## Zn3SiGe2P6 (C2)
optB86b-vdW results
remark: doubtful: it includes the strain energy of another functional's geometry
energy relative to the composition-weighted average of ZnGeP2 and ZnSiP2 in their P-4m2 forms: -0.430 meV/atom